First-principles data

Q: What does r2SCAN+rVV10 give for the reaction Si-C + H2S → Si-SH + H-C of one molecule with one Si-C bond in Si32C16O48H32 model of organosilicate glass (SiCOH) in which one bridge in four is CH2 (at one 1.85 Å bond picked as typical, with the attacked Si bonded to 2 O and 2 C, and the leaving C to 2 H and 2 Si at angles of 110°, 110° and 111° to the bond, at the transition state) (remark: the glass is a bond-switching model)?
A: The imaginary frequency ν‡ with the rest of the glass network frozen is 337 cm-1, the distance of the departing carbon atom from the attacked silicon atom is 2.21 Å, the Si–S distance (attacked atom to the molecule's S) is 2.65 Å, the distance between the S of the molecule and the transferred H is 1.90 Å and the internuclear distance r from the migrating H to the leaving-group C is 1.21 Å.